Simulation summary

Hg7SSeTe5 in Cm / PET-MAD-S 1.6 (machine-learned potential) / formation energy: -0.2 eV per atom
MgHgTe$_{10}$ in No. 12 / GGA-PBE / formation energy: 0.0 eV per atom
HfZrSe$_{4}$, 2D sheet / GGA-PBEsol / formation energy: -1.3 eV per atom
Ba3Co2MoO9 in P63/mmc / PBE+U / formation energy: -2.4 eV per atom
Ni$_{6}$BSi$_{2}$ in No. 189 / GGA-PBE / formation energy: -0.5 eV per atom
InGaAs$_{2}$ in No. 156 / MACE-MPA-0 (machine-learned potential) / formation energy: -0.3 eV per atom
AuAlNCl in No. 160 / GGA-PBE (remark: doubtful: it includes the strain energy of another functional's geometry) / formation energy: 0.2 eV per atom
NbWMo$_{2}$S$_{8}$ in No. 25 / r2SCAN+rVV10 (remark: doubtful: it includes the strain energy of another functional's geometry) / formation energy: -1.1 eV per atom